Computed values

In-Ga-Zn oxide (amorphous, 3:2:1 metal atomic ratio), 13 O atoms (those within 4 Å of the defect) at an O vacancy (charge +2; the missing O was bonded to 2 In, 1 Ga and 1 Zn; nearest metals Zn at 2.5 Å, In at 2.8 Å, Ga at 2.8 Å, In at 3.3 Å and In at 3.5 Å) by r2SCAN (remark: not checked against measurements; a learned potential made the glass; includes a lasting rearrangement of the glass; without the cell's charged background, about 0.2 eV higher per unit of positive charge) -> mean initial-state ΔEB(O 1s) relative to the same atoms with no defect 0.09 eV
monoclinic HfO2(010) between TiN(001) electrodes with 7.5 more O per nm², model's 6 O atoms bonded to two Hf and two Ti in the monoclinic HfO2(010) in a stack by PBEsol on r2SCAN geometries (remark: atoms' shifts narrowly missed their lab check; one small model of the interface; the shift's zero is unsure by a few tenths of an eV) -> average initial-state O 1s XPS shift from the mean binding energy in the monoclinic HfO2(010) region 3–5.5 Å away from the metal 0.05 eV, lowest initial-state ΔEB(O 1s) w.r.t. the mean EB of sites 3–5.5 Å from the metal in monoclinic HfO2(010) -0.18 eV, max ΔBE_initial(O 1s) vs. the m-HfO2(010) average at 3–5.5 Å from the metal 0.19 eV